Computed values

| compound | case | theory | remark | result |
|---|---|---|---|---|
| SrF2(111) surface | reaction Sr* + 2 F* + 2 H(Me2amd)(g) → Sr vacancy + Sr(Me2amd)2(g) + 2 HF(g) (Me2amd = N,N'-dimethylacetamidinate) at a top Sr atom (originally bonded to 7 F), periodic surface cell, 1.29 nm² in area | r2SCAN+rVV10 | this method missed its lab check on which materials etch | net reaction energy per atom removed 7.64 eV |
| hydroxylated monoclinic HfO2(-111) surface (2.3 terminal OH/nm², 2.3 bridging OH/nm²) | O atom (bonded to C and Si) of intact adsorbed (3-aminopropyl)triethoxysilane, 0.76 nm⁻² coverage | HSE06 ΔSCF on r2SCAN+rVV10 geometries | not checked against measurements; partly dissociated, with a bond stretched by over 18%; a bond of the surface opens | core-level O 1s binding-energy shift (relative to O bonded to C and Si in gaseous APTES) -0.84 eV |
| gas-phase reaction Ga(NMe2)3 + NH3 → Ga(NH2)(NMe2)2 + HNMe2 | - | ωB97M(2)//PBE0-D3(BJ) | not checked against measurements; the barrier from the reactants' complex may be much higher | HTS − ΣH(separated reactants) at 298 K, one step 2.6 kJ mol⁻¹ |
| aqueous [Sr(C4H4O6)(H2O)6] | dodecahedral, singlet, ligand bound by 2 carboxyl O, protonated at alcohol O ×2; ligand, in any protonation state: L-tartrate | B3LYP-D4/C-PCM with 12 explicit outer waters | - | ⟨r(Sr–O_carboxyl)⟩ 2.642 angstrom; mean strontium–oxygen distance for inner-sphere water ligands 2.673 angstrom; number of hydrogen bonds accepted from the solute by outer-shell water molecules 11; total number of HBs accepted from the outer solvating waters 8 |
| electron-impact cracking of BCl2(O2CH) gas to BCl2⁺ + O2CH + 2e⁻ | - | PBE0-D3(BJ)//ωB97X-D3(BJ) | not checked against measurements | reaction threshold energy from thermochemistry at 0 K 12.79 eV |
| perovskite-phase SrHfO3 | (111) film at 0% biaxial strain, space group Pnma, pseudocubic axes a ≤ b ≤ c, single domain at 0 K and fixed strain | LDA | not checked against measurements | mean static relative permittivity 28.2; static εr perpendicular to the film surface 29.1; static dielectric tensor component εaa 29.4; static permittivity εb 27.6; static εr along c 27.6 |
| amorphous MoO3 with 4.1 OH per nm² (a model of molybdenum's native oxide) | reaction HfCp(NMe2)3 → Hf(C5H5)(NMe2)2* + NMe2* (HfCp(NMe2)3 = (cyclopentadienyl)tris(dimethylamido)hafnium), 1.46 nm² cell, gas at 10 Pa | transition-state theory on r2SCAN+rVV10 | this method missed its lab check on sticking probabilities; a lower path may exist; an electron probably moves on adsorption; one patch of a glass that a learned potential made; the path was followed in a higher electronic state; with estimated vibrations | log10(ν / s⁻¹) of the reaction out of the adsorbed state at 250 °C 13.1; log10 of the forward rate constant from the adsorbed state (s⁻¹) at 250 °C 4.8 |
| TiN (100), bare | reaction [C4H7O]* + Ru(chd)(CO)3 → [C4H7O]Ru(chd)(CO)2* + CO (Ru(chd)(CO)3 = tricarbonyl(1,3-cyclohexadiene)ruthenium) at a full inhibitor layer of butanal (bound by butanal → C4H7O* + ½ H2; 5.6 per nm²), less one molecule per cell,, 1.78 nm² of surface per supercell | optB88-vdW//r2SCAN+rVV10 | not checked against measurements; its electronic state is in doubt | activation barrier from the adsorbed state 2.56 eV |
| SiH3CH2CHCH2 adsorbed on the Co/Si-terminated CoSi(100) surface | - | detailed balance with unit sticking on rev-vdW-DF2 | this method missed its lab check on binding energies; some starts fell apart, so it may be short-lived | base-10 logarithm of the desorption rate constant in s⁻¹ at 200 °C -4.5; base-10 logarithm of the desorption rate constant in s⁻¹ at 300 °C -0.5; base-10 logarithm of the desorption rate constant in s⁻¹ at 400 °C 2.3 |
| As dangling bond, one As, one Ga and one In backbond, near the Al2O3/In0.5Ga0.5As(001) interface with As-terminated In0.5Ga0.5As | 1.4 Å into the In0.5Ga0.5As from interface 2, the lower As-terminated (001) face of In0.5Ga0.5As against Al2O3, total charge 0, reaction: among the atoms of As• + HCl, a step that breaks As-H and forms As-H | r2SCAN | one path at one site in one model; not checked against measurements | energy change of the reaction (products minus reactants) -0.12 eV |
| amorphous In-Ga-Zn-O (In:Ga:Zn = 4:1:1) | O atom (bonded to 3 In and 1 Zn; 3.47 Å from the defect) at an O vacancy (charge +2; the missing O was bonded to 3 In and 1 Zn; nearest metals In at 2.4 Å, In at 2.4 Å, In at 2.5 Å, Zn at 2.5 Å and Zn at 3.2 Å) | HSE06 on r2SCAN geometries | such values missed their lab check; a learned potential made the glass | nuclear quadrupole coupling constant C_Q of ¹⁷O -1.70 MHz |
| N incorporated interstitially just under the mixed Ni–Si termination of NiSi(111) | axes b < a < c, the most weakly bound atom of an adsorbed layer of 5.2 N atoms/nm² (4 per cell), with the others left on the surface, most stable site up to 2.15 Å deep | BEEF-vdW on rescaled rev-vdW-DF2 geometries | the same calculation in rev-vdW-DF2 missed its lab check on pure metals; the layer reconstructs the surface, and other reconstructions may be lower | ΔE vs. N(ads) 1.67 eV |
| polar orthorhombic Hf0.5Zr0.5O2 with Ce substituting for 6.25% of the cations | σ = 0, single SQS configuration, Hf15Zr15Ce2O64 | r2SCAN+rVV10 | - | cell volume normalized per cation site 33.99 Å3; mean anion polar displacement (fluorite reference) 0.280 angstrom |
| vacancy-compensated 12.5 cation% Al-doped ZrO2 in the polar Pca21 structure (3.12% of O sites vacant, layer-by-layer dopant filling of adjoining cation planes stacked along a) | Zr28Al4O62 cell at its equilibrium lattice parameters | r2SCAN+rVV10 | not checked against measurements; the polar phase is strongly distorted | a-axis lattice parameter 5.219 angstrom; lattice parameter b 5.023 angstrom; c-axis lattice parameter 5.071 angstrom |
| reaction Co(CH3C(O)CHC(CH2)O)(acac)* → Co(acac)* + CH3C(O)CHC(CH2)O* on Si-terminated CoSi2(111) | acac: acetylacetonate | rev-vdW-DF2 | this method missed its lab check; the barrier may be too low, as DFT didn't follow the whole path; the barrier may be far too high, as the path may not begin at the reactant's lowest pose | Ea from the adsorbed reactant 0.33 eV |
| amorphous In-Ga-Zn oxide (In:Ga:Zn = 2:3:1) | Ga atom (neighbours O at 1.80, 1.85 and 1.86 Å; H at 1.63 Å; nearest metal Ga at 3.07 Å; 1.63 Å from the defect) at an O vacancy holding one H (charge 0; as H on metal; the missing O was bonded to 1 In and 2 Ga; nearest metals Ga at 1.9 Å, In at 1.9 Å, Ga at 2.1 Å, Ga at 3.1 Å and Ga at 3.6 Å) | LAK on r2SCAN geometries | a learned potential made the glass; this form is never the stable one in HSE06 | s contribution to the local spin moment in the PAW sphere 0.037 electrons; np↑ − np↓ within the atomic PAW sphere 0.049 electrons; net spin of d character in the atom's projector augmented-wave sphere 0.007 electrons |
| Ni adatom on free-standing 1L 1H-WS2 with a V_W + 3V_S defect complex of adjacent sites, cut from the upper face | - | r2SCAN+rVV10 | this method missed its lab check | E_bind at the most favourable binding site, free-atom reference, positive when bound 5.32 eV; energy of the transition state for crossing the sheet, with the free atom as zero -5.25 eV; adsorption energy at the most stable site relative to bulk Ni, negative if more stable than the bulk -0.48 eV; energy relative to bulk Ni at the transition state for passing through -0.40 eV; energy change from an adatom on the pristine sheet to the most stable site -2.33 eV; transition-state energy of through-layer migration, adatom on the pristine layer as reference -2.25 eV |
| amorphous In-Ga-Zn-O (In:Ga:Zn = 3:1:2) | O atom (of a hydroxyl; neighbours In at 2.20 Å (which has 6 O), In at 2.23 Å (6 O), In at 2.27 Å (5 O); H at 0.999 Å; 1.0 Å from the defect) at interstitial H (charge +1; as a hydroxyl; nearest metals In at 2.6 Å, In at 2.6 Å, In at 2.7 Å, Ga at 2.8 Å and Ga at 2.9 Å), 1 eV line broadening, absolute energy scale set by the measured peak of ZnO | r2SCAN with half a core hole | not checked against measurements; a learned potential made the glass | absolute height of the 1st of 2 peaks in the oxygen K-edge absorption spectrum 0.63 Mb; oxygen K-edge photoabsorption cross section at peak 2 of 2 1.76 Mb |
| amorphous InGaZnO4 (cooled at 270 K/ps) | O atom (bonded to 2 In and 1 Ga at 1.92 to 2.12 Å), defect-free, quenched sample 7 | LAK on r2SCAN geometries | such values missed their lab check; a learned potential made the glass | nuclear quadrupole coupling constant C_Q of ¹⁷O -3.59 MHz |
| the gas-phase reaction SnF4(PMe3) → SnF4 + PMe3 | - | a collision-limit estimate on PBE0-D3(BJ) | not checked against measurements | upper bound on log10(k∞/s⁻¹) at 200 °C 2.4; upper bound on log10(k∞/s⁻¹) at 300 °C 5.2; upper bound on log10(k∞/s⁻¹) at 400 °C 7.1 |
| gaseous GeCl(OH) | name: chloro(hydroxo)germanium | B2GP-PLYP-D3(BJ)//ωB97X-D3(BJ) | not checked against measurements | ionization energy without geometry relaxation 10.58 eV; first adiabatic ionization energy 9.96 eV; electron affinity (vertical) 0.46 eV; adiabatic electron affinity Eea 0.75 eV; vertical detachment energy of the anion 0.94 eV |
| a-Al2O3 | reaction Al-O + HBr → Al-Br + H-O of one molecule with one Al-O bond, local geometry of one bond selected for a low transition state: length 1.77 Å, Al–O–Al angles involving it 91° and 138°, 4 O nearest neighbours at the attacked Al, 3 Al at the leaving O | rev-vdW-DF2 on r2SCAN+rVV10 geometries | the same calculation in r2SCAN+rVV10 missed its lab check on reaction energies; a learned potential made the glass; other bonds change too; the search is unsure in glasses with a metal; the molecule falls apart with no barrier; the attacked bond doesn't fully break | product-state energy with the free molecule plus empty glass as the zero of energy (negative = more stable) 0.37 eV |
| atomic Cl adsorbed on 4H-SiC(0001), with one OH on each top Si atom | adsorbate density 1.02 nm^-2 | r2SCAN+rVV10 | a self-trapped state could be lower; the gap nearly closes, so it's sensitive to the cell and method; an idealized termination | nonlocal correlation contribution to the adsorption energy (dispersion) -0.11 eV; adsorption-induced change in zero-point energy 0.03 eV; highest harmonic vibrational frequency of the adsorbate 216 cm⁻¹ |
| amorphous Ta2O5 with 4.7 OH per 100 Å² of surface | reaction Ru(tmm)(CO)3 → Ru(tmm)(CO)2* + CO (Ru(tmm)(CO)3 = tricarbonyl(trimethylenemethane)ruthenium) at a full inhibitor layer of acetic acid (bound by AcOH + OH* → C2H3O2* + H2O; 3.9 per nm²), 1.27 nm² slab cell, gas phase at 10 Pa | transition-state theory on optB88-vdW//r2SCAN+rVV10 | not checked against measurements; an unconfirmed saddle; one patch of a glass that a learned potential made; the reference layer relaxed to a lower form; the slab has a lower form; with estimated vibrations | Arrhenius parameter Ea for the rate constant from the adsorbed state at 250 °C 1.62 eV; log10 of the forward rate constant from the adsorbed state (s⁻¹) at 250 °C -2.5; log10 of the reverse rate constant in s⁻¹ at 250 °C 9.3; log10 of the reactive uptake coefficient at 250 °C -11.2 |
| gas-phase ligand-exchange reaction ReCl5 + Si2H6 → ReHCl4 + SiH3SiH2Cl | - | ωB97X-D3(BJ) | - | r_Re–H (new bond in product 1) 1.63 angstrom; Mayer bond index for the Re-H bond formed in the first product 0.94; Re Hirshfeld charge (first product) 0.43 e; Si–Cl internuclear separation for the new bond in the second-listed product 2.06 angstrom; MBO(Si–Cl) for the new bond in the second product 1.11; partial atomic charge (Hirshfeld) of the reaction-center Si in product 2 0.25 e |
| reaction CH3CH2C(O)CHCHCHCH* + O* → CH3CHC(O)CHCHCHCH* + OH* on the Ni(111) surface | - | optB88-vdW//rev-vdW-DF2 | not checked against measurements; close to its periodic image, so may depend on the cell's size | ΔrE for separately adsorbed species 0.07 eV |
| SiH(SiH3)2-SiH3 + 2 HF (aqueous Si–Si cleavage, Si cluster model) | explicit solvation by 3 extra waters, 1 molar etchant in preassociated form, associative channel | LC-ωPBE-D3(BJ)/SMD//B3LYP-D4 | this method missed its lab check | Gibbs free energy barrier at 25 °C (largest rise from the reactants or any preceding minimum) 148.6 kJ mol⁻¹; per-bond log10 TST rate (rate in s⁻¹) for 1 M preassociated etchant at T = 25 °C -13.2 |
| bare Cu(111) | reaction [C6H6N]* + HfCp2Cl2 → Cl* + [C6H6N]Hf(C5H5)2Cl (HfCp2Cl2 = dichlorobis(cyclopentadienyl)hafnium) at a full inhibitor layer of aniline (bound by aniline → C6H6N* + ½ H2; 5.4 per nm²), 1.48 nm² cell | rev-vdW-DF2//r2SCAN+rVV10 | not checked against measurements; a higher saddle may lie on the way; a surface atom is drawn up, over an unknown barrier; an inhibitor lifts off the surface, over an unknown barrier; an unconfirmed saddle | saddle-point energy relative to the isolated reactants 1.38 eV; activation barrier from the adsorbed state 1.80 eV |
| Al-substituted ZnO (P63mc, Zn-site dopant fraction 2.08%, dopant density 8.8×10²⁰ cm⁻³) | periodically repeated neutral dopants, lattice constants fixed at the undoped r2SCAN values, no SOC | TASK on r2SCAN geometries | the same calculation in HSE06 missed its lab check | theoretical doping-induced band gap change between the host-like band edges -0.026 eV |
| Rh(CH2CHCH2) on O/Rh(111) at an O precoverage of 11.9 atoms/nm² | slab area 1.01 × 10⁻¹⁴ cm² per cell | rev-vdW-DF2 | this method missed its lab check on clean surfaces; the layer rearranges into a higher form than its reference, and a lower one may exist | energy of formation from Rh(s), CH4(g) and H2(g) 3.31 eV; ΔΔE_ads vs. clean surface (positive = weaker binding) 0.23 eV |
| CC(C)O/Mo(321) | - | rev-vdW-DF2 | this method missed its lab check | formation energy E_f with respect to gaseous CH4, H2O and H2 2.72 eV |
| Ru vacancy in a stack of amorphous HfO2 between Ru(0001) electrodes | in the electrode, 4.2 Å from interface 1, coordinated by 12 Ru, 10.5×10¹³ cm⁻² | r2SCAN | one site in one model; only its sign was checked against measurements | change in electron barrier height, ΔΦB,n (positive = higher EWF) -0.03 eV |